Computed values

1. ZrSnSe$_{3}$ (space group #148): r²SCAN+rVV10 E$_{form}$ -1.04 eV per atom
2. TcAlSi (space group #129): r²SCAN E$_{form}$ -0.68 eV per atom
3. Cs2In2Sb2I (space group Immm): r²SCAN+rVV10 E$_{form}$ -0.79 eV per atom
4. dioxovanadium(V) chloride (VO$_{2}$Cl) (space group #62): r²SCAN+rVV10 E$_{form}$ -2.17 eV per atom; vs expt.: VO2Cl (phase not stated): formation enthalpy = -776.6 kJ/mol (298 K)